Computed values

crystal	space group	case	method	remark	result
Mg2RhAu	Fm-3m, cubic	neutral vacant Au site (Va_Au), relative to the pure elements, supercell of 32 atoms	MACE-MPA-0 (machine-learned potential)	-	formation enthalpy 1.45 eV
VCr5	Cmmm, orthorhombic	neutral vacant Cr site (Va_Cr) (next to 4 Cr and 4 V), vanadium-rich, 24 atoms/cell	vdW-DF-C09	doubtful: it includes the strain energy of another functional's geometry	formation enthalpy 3.21 eV
HgZn2STeSe	Cm	-	HSE06	doubtful: it includes the strain energy of another functional's geometry	enthalpy of mixing ΔH_mix from the P3m1 end members HgZn2SSe2 and HgZn2STe2 5.623 meV per atom
CsCdTlCl6	P312, trigonal	(11-20)-oriented surface, 6.8 Å thick film	r2SCAN	-	γ_surf 0.14 J m-2
VNi6Ge6	P6/mmm, hexagonal	(10-11)-oriented surface, 3.8 Å thick film	r2SCAN	-	γ_surf 1.31 J m-2
FeCo3Pt2Ni6	Immm	-	r2SCAN	-	mean bond length at the Co site for 12-fold coordination 2.543 Å
Sc3Rh2Ag	P4/mmm, tetragonal	(110)-oriented surface, 9.0 Å thick film	r2SCAN	-	work function 3.83 eV
Hf3Zr6N	Cmc2_1, orthorhombic	(110)-oriented surface, 8.3 Å thick film	LDA	-	work function 3.82 eV
Cu3Au-type MnPd3	-	(111)-oriented surface, 4.4 Å thick film	r2SCAN	-	maximum spin magnetic moment on a single atom 4.225 Bohr magnetons
Ti5CrN6	C2/m, monoclinic	-	PBEsol	not the ground state	lattice parameter a 5.127 Å; b-axis lattice constant 8.878 Å; cell length c 5.120 Å; calculated density 5.681 g/cm3; ⟨dNN⟩ 2.074 Å; β (conventional cell) 109.7 °
Sc5Si3	P63/mcm	Bi substituting for Sc (15-fold site), 1 in 20	LDA	doubtful: it includes the strain energy of another functional's geometry	substitutional energy 1.66 eV
MgZn2CdSSeTe2	P1	-	MN15	doubtful: it includes the strain energy of another functional's geometry	enthalpy of mixing ΔH_mix from the P-4 end members Zn2Cd2SSeTe2 and Mg2Zn2SSeTe2 -1.750 meV per atom
Pb2SnSTe2	Cm, monoclinic	-	r2SCAN	-	calculated energy band gap 0.50 eV
MoP	P3m1, trigonal	Mg on the Mo site (Mg_Mo), 1/18 substitution	HSE12	-	density of states N(E) averaged over approximately EF ± 0.4 eV 0.281 states/eV per atom
LuCuAl	P-62m, hexagonal	-	PET-MAD-S 1.6 (machine-learned potential)	-	V/N 18.0 Å3/atom
ordered Rb3.5K0.5HClBr2	Cm, monoclinic	-	r2SCAN	-	formation enthalpy -1.64 eV/atom
CuAl2O4 spinel	-	S on the O site (S_O), 1/16 substitution	HSE06	doubtful	net μ_spin per cell 2 Bohr magnetons; maximum spin magnetic moment on a single atom 0.836 Bohr magnetons
Cu2HgSiSSe3	Cm, monoclinic	(010)-oriented surface, 4.0 Å thick film	r2SCAN	-	γ_surf 0.38 J m-2
Cd3HgZn2Te6	P3m1, trigonal	neutral Cu interstitial defect (Cu_i), relative to the pure elements, supercell of 36 atoms	PBEsol	doubtful	formation enthalpy 1.71 eV
BaAu5	P6/mmm, hexagonal	(10-10)-oriented surface, 8.0 Å thick film	HISS	-	density of states N(E) averaged over approximately EF ± 0.2 eV 0.455 states/eV per atom
NaAuI3	C2/m, monoclinic	(010)-oriented surface, 8.1 Å thick film	HSE06	-	calculated lowest direct bandgap 1.832 eV
Y3Ni2CuAl3	P-62m	(10-10) surface, 18.1 Å film	PBEsol	-	density of states N(E) averaged over approximately EF ± 0.2 eV 0.742 states/eV per atom
LaAt3	Cmcm, orthorhombic	2D slab, thickness of 2 layers	LDA	-	energy of cleavage 0.13 J m-2
Sr2NiZn2P3	P63/mmc	Au substituting for Zn, 1 in 12	PET-OMat-S (machine-learned potential)	-	substitutional energy 0.89 eV
Ni3CuAl2	P4/mmm, tetragonal	(101)-oriented surface, 8.2 Å thick film	HISS	-	density of states N(E) averaged over approximately EF ± 0.2 eV 0.290 states/eV per atom
BaAg2SnS2Se2	C2, monoclinic	(100)-oriented surface, 8.2 Å thick film	r²SCAN+SOC	-	calculated lowest direct bandgap 1.583 eV
Ta2RuSi2	C2/m, monoclinic	Ge on the Si site (Ge_Si), 1/12 substitution	MS0	doubtful: it includes the strain energy of another functional's geometry	substitutional energy 0.45 eV
Hf2Pt9Bi	P4/mmm, tetragonal	neutral vacant Pt site (Va_Pt) (site 2 of 4), 24-site supercell	HISS	-	density of states N(E) averaged over approximately EF ± 0.4 eV 0.279 states/eV per atom
MgLa2TiO6	C2/m, monoclinic	neutral vacant O site (Va_O) (5-fold site), 30-site supercell	HSE06	-	maximum host-atom displacement Δr_max 0.055 Å
ordered GeSe0.25Te0.75	Cm, monoclinic	neutral vacant Te site (Va_Te) (site 1 of 3), relative to the pure elements, supercell of 32 atoms	PET-MAD-S 1.6 (machine-learned potential)	-	formation enthalpy 2.40 eV
MgNiSi	Pnma	(010) surface, 11.9 Å film	HSEsol	-	calculated energy band gap 0.00 eV
tetragonal scheelite BiVO4	I4_1/a, tetragonal	-	r²SCAN+rVV10	-	formation enthalpy -2.17 eV/atom